First-principles data

| Crystal | Space group | Functional | Result | measured |
|---|---|---|---|---|
| tetragonal In3Te2 | No. 129 | r2SCAN+rVV10 | calculated density 6.82 g cm⁻³; ΔE vs. competing phases 93 meV atom⁻¹; atomisation energy per atom 2.85 eV atom⁻¹; D(E_F) 0.41 per eV per atom | - |
| monoclinic AuCl4K5 | No. 12 | r2SCAN+rVV10 | calculated density 2.83 g cm⁻³; ΔE vs. competing phases 34 meV atom⁻¹; atomisation energy per atom 3.22 eV atom⁻¹ | - |
| orthorhombic Ir2TaTe2 | No. 55 | r2SCAN+rVV10 | calculated density 12.66 g cm⁻³; ΔE vs. competing phases 144 meV atom⁻¹; atomisation energy per atom 6.12 eV atom⁻¹; D(E_F) 0.45 per eV per atom | - |
| tetragonal GaGeRe | No. 129 | r2SCAN | calculated density 12.59 g cm⁻³; ΔE vs. competing phases 40 meV atom⁻¹; atomisation energy per atom 4.73 eV atom⁻¹ | - |
| Ge2AsTe6 | C2/c | r2SCAN+rVV10 | calculated density 6.40 g cm⁻³; ΔE vs. competing phases 96 meV atom⁻¹; atomisation energy per atom 2.85 eV atom⁻¹; D(E_F) 0.42 per eV per atom | - |
| Ti8ON7 | Fm-3m | r2SCAN+rVV10 | calculated density 5.44 g cm⁻³; ΔE vs. competing phases 2 meV atom⁻¹; atomisation energy per atom 6.86 eV atom⁻¹; D(E_F) 0.39 per eV per atom | - |
| β-CrO4Sr2 | - | r2SCAN+U | calculated density 4.70 g cm⁻³; ΔE vs. competing phases -13 meV atom⁻¹ | - |
| monoclinic NiSeO4·H2O | No. 15 | r2SCAN+U | calculated density 3.91 g cm⁻³; ΔE vs. competing phases -34 meV atom⁻¹ | density = 3.932 g/cm³ (298 K, X-ray density, X-ray powder diffraction) |
| orthorhombic Ru3Sc2W | No. 65 | r2SCAN | calculated density 10.13 g cm⁻³; ΔE vs. competing phases 15 meV atom⁻¹; atomisation energy per atom 6.29 eV atom⁻¹; D(E_F) 0.26 per eV per atom | - |
| tetragonal Ag5MgSr | No. 119 | revTPSS | calculated density 7.68 g cm⁻³; D(E_F) 0.36 per eV per atom | - |
| Ca3Y2Si3O12 | Ia-3d | r2SCAN | calculated density 3.86 g cm⁻³; ΔE vs. competing phases 19 meV atom⁻¹; atomisation energy per atom 6.56 eV atom⁻¹ | - |
| cubic Hg2NTa3 | No. 213 | r2SCAN | calculated density 16.93 g cm⁻³; ΔE vs. competing phases 286 meV atom⁻¹; atomisation energy per atom 5.16 eV atom⁻¹; D(E_F) 0.17 per eV per atom | - |